Calculated properties

Crystal  System  Functional  Remark  Result
low-cristobalite SiO2(101) with 4.9 single silanol groups per square nanometre  reaction O-HfCl3* + H2S → O-HfCl2(SH)* + HCl (co-reactant's ligand exchange; following O-H* + HfCl4 → O-HfCl3* + HCl; the grafted Hf is bonded to one O and one OH of the surface), 1.63 nm² cell  ωB97M-V//r2SCAN+rVV10  not checked against measurements  adsorption energy before reaction (negative if bound) -0.54 eV; reaction energy (from the separated reactants to the separated products) 0.69 eV; reaction energy (from the separated reactants to the separated products, at the best site found) 0.63 eV; reaction energy (from the separated reactants to the adsorbed products, before desorption) 0.51 eV; desorption energy of the gaseous product 0.18 eV
OH-terminated amorphous Al2O3 (7.2 OH nm⁻²)  C atom (bonded to 2 H, N and C) of intact adsorbed HNEtMe, coverage 0.90 per nm²  r2SCAN+rVV10  one small patch, and a learned potential made the glass; the surface is metastable, as it has a lower form  bond length C-H 1.09 Å; bond length C-N 1.49 Å; bond length C-C 1.52 Å; height above the adsorbate-free surface's top heavy atom 1.0 Å